DFT (r2SCAN) gives K8 Na3 Tl13 [R$\bar{3}$m, no. 166] an electrons per atom (filled shells, K 3p) of 6.0, a band centre from the Fermi level (filled shells, K 3p) of -15.63 eV, an electrons per atom (filled shells, Tl 6s) of 1.6, a band centre from the Fermi level (filled shells, Tl 6s) of -5.68 eV, an electrons per atom (filled shells, Tl 6p) of 2.0 and a band centre from the Fermi level (filled shells, Tl 6p) of -1.64 eV. DFT (r2SCAN) gives Al2 Pd7 Sr3 [R$\bar{3}$m, no. 166] an absorption of a small sphere in water (400 to 700 nm) of 23 μm²/μm³ and an absorption of a small sphere in water (700 to 1350 nm) of 5.9 μm²/μm³. DFT (r2SCAN) predicts that Ge1 Mg1 Rh2 [Fm$\bar{3}$m, no. 225] has a permittivity at 633 nm (ε1) of 5.0 and a permittivity at 633 nm (ε2) of 15. r²SCAN+rVV10 predicts that Rb2Sb3 [Fmmm] has a formation energy of -0.46 eV per atom. r²SCAN+U predicts that Ca1 Ni1 O10 Si4 [P2, no. 3] has an energy above hull of 59 meV/atom and a density of 3.02 g/cm³. DFT (r2SCAN) gives Pd2 Sn1 Sr1 [Pnma, no. 62] a plasma frequency of 3.33 eV, a rms Fermi velocity of 4.64 ×10⁵ m/s, a resistivity times mean free path of 22.1 ×10⁻¹⁶ Ω m², a lowest plasma frequency of 2.70 eV, a highest plasma frequency of 4.08 eV and a resistivity times mean free path along best axis of 15.5 ×10⁻¹⁶ Ω m². DFT (r2SCAN) gives FeRu4Ir4 [I4/mmm] a volume of 13.7 Å³ per atom. r²SCAN+U shifted to the HSE06 gap gives orthorhombic nickel(II) arsenate a refractive index at long wavelengths of 1.94, an electronic permittivity of 3.75, a refractive index at 589 nm of 1.97, a birefringence at long wavelengths of 0.030, a birefringence at 589 nm of 0.029 and a Abbe number of 37. DFT (r2SCAN) gives Fe2 Pt3 [Fdd2, no. 43] a density of 16 g/cm³. r²SCAN shifted to the HSE06 gap gives Cu17 Mg7 O24 [Pmm2, no. 25] a refractive index at 589 nm (along a) of 3.07, a refractive index at 589 nm (along b) of 2.32 and a refractive index at 589 nm (along c) of 2.11. r²SCAN+rVV10 gives Ga2SnBi [P21/m] an absorption of a small sphere in water (400 to 700 nm) of 7.9 μm²/μm³ and an absorption of a small sphere in water (700 to 1350 nm) of 1.1 μm²/μm³. DFT (r2SCAN) gives Au1 Ir1 Mg2 [P4/mmm, no. 123] a volume of 15.9 Å³ per atom. DFT (r2SCAN) gives Fe4 Pd15 Zn1 [P4/mmm, no. 123] a mean Bader basin volume (Fe) of 10.8 Å³, a mean Bader basin volume (Pd) of 15.6 Å³ and a mean Bader basin volume (Zn) of 11.3 Å³. DFT (r2SCAN) gives Ir2 La5 Sn2 [Cmce, no. 64] a states at Fermi level with spin-orbit coupling of 0.77 per eV per atom. r²SCAN+rVV10 predicts that Al1 Cs1 H1 Sb1 [R3m, no. 160] has a formation energy of -0.47 eV per atom. DFT (r2SCAN) gives Ni1 P2 Rh1 Sr1 [I$\bar{4}$m2, no. 119] a reflectance (450 nm) of 34 %, a reflectance (550 nm) of 36 %, a reflectance (633 nm) of 46 % and a reflectance (650 nm) of 50 %.